Simulation summary

r2SCAN meta-GGA predicts that interstitial N next to a vacancy of Re in Al6Re (Cmcm) (remark: not checked against measurements) has a defect formation energy relative to the lowest-energy N site at the Al-rich limit where a native defect becomes spontaneous of 0.00 eV, a defect formation energy relative to the lowest-energy N site at the Re-rich limit where a native defect becomes spontaneous of 2.62 eV and a defect formation energy relative to the lowest-energy N site, with chemical potentials halfway between their extremes of 1.28 eV.
r2SCAN meta-GGA gives a nitrogen–vacancy defect pair (N<sub>i</sub>–V<sub>Al</sub>) in Al<sub>2</sub>Ti (Cmmm) (V_Al(4j), a shorter than b) (remark: not checked against measurements) a defect formation energy relative to the lowest-energy N site at the Al-rich limit where a native defect becomes spontaneous of 1.69 eV, a defect formation energy relative to the lowest-energy N site at the Ti-rich limit where a native defect becomes spontaneous of 0.92 eV and a defect formation energy relative to the lowest-energy N site, with chemical potentials halfway between their extremes of 1.31 eV.